Computed values

PBEsol predicts that a Co-for-C substitution in 3C-CSi (F4̄3m) (off-site Co (Co_i-vacancy-like), q = +2, total spin moment 1 μB) (remark: from a small supercell, whose images affect the defect strongly; the force constants are rough; sensitive to a small gap between the defect's levels) has an on-site force constant of Co (softest direction) of 9.5 eV/Å², an on-site force constant of Co (intermediate direction) of 19.8 eV/Å² and an on-site force constant of Co (stiffest direction) of 20.4 eV/Å².